DFT results

Al in place of Si at the interface of Y3Si5(0001) on Si(111) (1.3×10¹⁴ per cm²) was studied in r2SCAN (remark: an idealized interface; this method failed its lab check), where its energy relative to the main interface site (in place of Si, in the interior of Y3Si5) equals -0.04 eV.

Within r2SCAN, Mg incorporated on Al or Ga sites at the Al₀.₅Ga₀.₅As/GaAs(001) heterojunction interface (1.56×10¹⁴ cm⁻²) is found to have an energy relative to the main interface site (in place of Al, in the interior of Al0.5Ga0.5As) of 0.09 eV and an energy relative to the main interface site (in place of Ga, in the interior of Al0.5Ga0.5As) of 0.03 eV.

Ge→C substitution at the NiGe(101)/Ge(111) junction interface (1.79×10¹⁴ cm⁻²) was studied in r2SCAN (remark: another sort of site lies lower; a lone dopant may differ; an idealized interface; this method failed its lab check), where its energy relative to the main interface site (as an interstitial, in the interface) equals -0.31 eV and its energy relative to the main interface site (in place of Ge, in the interior of NiGe) equals 0.69 eV.

Within r2SCAN, substitutional Se on Ge or Si sites at the Ge/Si₀.₂₅Ge₀.₇₅(001) interface (1.59×10¹⁴ cm⁻²) (remark: the alloy is an ordered stand-in) is found to have an energy relative to the main interface site (in place of Ge, in the first atomic layer of Ge) of 0.09 eV and an energy relative to the main interface site (in place of Ge, in the interior of Ge) of 0.11 eV.

Within HSE06, PtSi(110)/Si(111), Cl interstitial at the interface (1.3×10¹⁴ cm⁻²) (remark: another sort of site lies lower; a lone dopant may differ; an idealized interface; the same calculation in r2SCAN failed its lab check) is found to have an energy relative to the main interface site (as an interstitial, in the interior of Si) of 2.58 eV, an energy relative to the main interface site (as an interstitial, in the interface) of 0.00 eV, an energy relative to the main interface site (in place of Si, in the first atomic layer of PtSi) of -0.20 eV and an energy relative to the main interface site (as an interstitial, in the interior of PtSi) of 5.50 eV.

Within r2SCAN, interfacial Al_Si in the C49-TiSi₂(010)/Si(001) contact (1.69×10¹⁴ cm⁻²) (remark: a nearly equal site gives another shift; the contact is strongly strained; an idealized interface; this method failed its lab check) is found to have an energy relative to the main interface site (in place of Si, in the interior of C49-TiSi2) of 0.27 eV.

Within r2SCAN, Ge_Si at the SiO₂/4H-SiC(0001) interface (1.74×10¹⁴ cm⁻²) (remark: energies inside the oxide are probably several eV too high; an idealized interface; this method failed its lab check) is found to have an energy relative to the main interface site (in place of Si, in the interior of 4H-SiC) of 0.12 eV, an energy relative to the main interface site (in place of Si, in the fifth atomic layer of 4H-SiC) of 0.13 eV, an energy relative to the main interface site (in place of Si, in the third atomic layer of 4H-SiC) of 0.00 eV, an energy relative to the main interface site (in place of Si, in the first atomic layer of 4H-SiC) of 0.44 eV and an energy relative to the main interface site (in place of Si, in the interior of SiO2) of 2.61 eV.

Al in place of Si at the interface of PdSi(001) on Si(111) (1.3×10¹⁴ per cm²) was studied in HSE06 (remark: an idealized interface; the same calculation in r2SCAN failed its lab check), where its energy relative to the main interface site (in place of Si, in the interior of Si) equals 2.23 eV, its energy relative to the main interface site (in place of Si, in the third atomic layer of Si) equals 1.85 eV, its energy relative to the main interface site (in place of Si, in the fourth atomic layer of PdSi) equals 0.00 eV and its energy relative to the main interface site (in place of Si, in the interior of PdSi) equals 0.12 eV.

Si→N substitution at the MoSi₂(110)/Si(111) junction interface (1.95×10¹⁴ cm⁻²) was studied in r2SCAN (remark: another sort of site lies lower; the contact is strongly strained; an idealized interface; this method failed its lab check), where its energy relative to the main interface site (as an interstitial, in the interface) equals -0.49 eV, its energy relative to the main interface site (in place of Si, in the interface) equals 0.61 eV, its energy relative to the main interface site (in place of Si, in the interior of MoSi2) equals 3.32 eV and its energy relative to the main interface site (in place of Mo, in the interior of MoSi2) equals 3.01 eV.

Within r2SCAN, Zn in place of Ga at the interface of Au(001) on GaAs(001) (1.56×10¹⁴ per cm²) (remark: an idealized interface; this method failed its lab check on Si and Ge) is found to have an energy relative to the main interface site (in place of Ga, in the interior of GaAs) of 0.68 eV, an energy relative to the main interface site (in place of Ga, in the seventh atomic layer of GaAs) of 0.57 eV, an energy relative to the main interface site (in place of Ga, in the third atomic layer of GaAs) of 0.29 eV and an energy relative to the main interface site (in place of Ga, in the first atomic layer of GaAs) of 0.00 eV.

platinum contact on GaN, Pt(311)/GaN(10-10), with sulfur on the nitrogen site at the interface (2.02×10¹⁴ cm⁻²) was studied in r2SCAN (remark: a lone dopant may differ; an idealized interface; this method failed its lab check on Si and Ge), where its energy relative to the main interface site (in place of N, in the interior of GaN) equals 2.64 eV, its energy relative to the main interface site (in place of N, in the sixth atomic layer of GaN) equals 2.15 eV, its energy relative to the main interface site (in place of N, in the third atomic layer of GaN) equals 0.98 eV, its energy relative to the main interface site (in place of N, in the second atomic layer of GaN) equals 0.89 eV and its energy relative to the main interface site (in place of N, in the first atomic layer of GaN) equals 0.00 eV.

Si→C substitution at the NiSi(212)/Si(001) junction interface (1.69×10¹⁴ cm⁻²) was studied in r2SCAN (remark: another sort of site lies lower; the contact is strongly strained; an idealized interface; this method failed its lab check), where its energy relative to the main interface site (in place of Si, in the interior of NiSi) equals 2.29 eV and its energy relative to the main interface site (in place of Ni, in the interior of NiSi) equals 0.82 eV.

tellurium occupying the nitrogen site at the boundary between the Al₀.₂₅Ga₀.₇₅N layer and the underlying GaN(0001) (2.85×10¹⁴ cm⁻²) was studied in HSE06, where its energy relative to the main interface site (in place of N, in the interior of GaN) equals 0.02 eV, its energy relative to the main interface site (in place of N, in the fourth atomic layer of GaN) equals 0.00 eV, its energy relative to the main interface site (in place of N, in the second atomic layer of GaN) equals 0.03 eV and its energy relative to the main interface site (in place of N, in the interior of Al0.25Ga0.75N) equals 0.23 eV.

Within r2SCAN, Er₃Si₅(11-21)/Si(001), F interstitial at the interface (1.69×10¹⁴ cm⁻²) (remark: a lone dopant may differ; an idealized interface; this method failed its lab check) is found to have an energy relative to the main interface site (as an interstitial, in the interior of Si) of 2.87 eV, an energy relative to the main interface site (as an interstitial, in the interface) of 0.00 eV and an energy relative to the main interface site (as an interstitial, in the interior of Er3Si5) of 0.63 eV.

Within HSE06, Pd in place of Ti at the interface of TiSi(101) on Si(001) (1.69×10¹⁴ per cm²) (remark: another sort of site lies lower; a lone dopant may differ; an idealized interface; the same calculation in r2SCAN failed its lab check) is found to have an energy relative to the main interface site (as an interstitial, in the interface) of -1.10 eV, an energy relative to the main interface site (in place of Ti, in the second atomic layer of TiSi) of 0.00 eV, an energy relative to the main interface site (in place of Ti, in the third atomic layer of TiSi) of -0.02 eV and an energy relative to the main interface site (in place of Ti, in the interior of TiSi) of -0.01 eV.

Sb_Si at the abrupt SiO₂/Si(110) interface (1.59×10¹⁴ cm⁻²) was studied in r2SCAN (remark: a nearly equal site gives another shift; energies inside the oxide are probably several eV too high; an idealized interface; this method failed its lab check), where its energy relative to the main interface site (in place of Si, in the interior of Si) equals -0.01 eV, its energy relative to the main interface site (in place of Si, in the fifth atomic layer of Si) equals 0.00 eV, its energy relative to the main interface site (in place of Si, in the third atomic layer of Si) equals 0.04 eV, its energy relative to the main interface site (in place of Si, in the second atomic layer of Si) equals 0.00 eV, its energy relative to the main interface site (in place of Si, in the first atomic layer of Si) equals 0.98 eV and its energy relative to the main interface site (in place of Si, in the interior of SiO2) equals 5.21 eV.